Computed values

Calculations on monoclinic In6MgNa8S16Ti in P2/m, monoclinic with HSE06 yield a density of 3.67 g/cm³ and a formation energy ΔEcp relative to the most competing phases of 18 meV per atom.
With r2SCAN, we obtain for triclinic O5SrTeTi in P-1, triclinic a density of 4.34 g/cm³, a formation energy ΔEcp relative to the most competing phases of 16 meV per atom and an E_coh of 5.43 eV/atom.
With r2SCAN+rVV10, we obtain for FeIn2SiSe6 in P21 a density of 4.92 g/cm³, a formation energy ΔEcp relative to the most competing phases of 40 meV per atom and an E_coh of 3.66 eV/atom.
Calculations on rhombohedral N12Ti7V6 in R-3, rhombohedral with r2SCAN yield a density of 5.68 g/cm³, a formation energy ΔEcp relative to the most competing phases of 23 meV per atom, an E_coh of 6.36 eV/atom and a DOS at the Fermi level of 0.28 per eV per atom.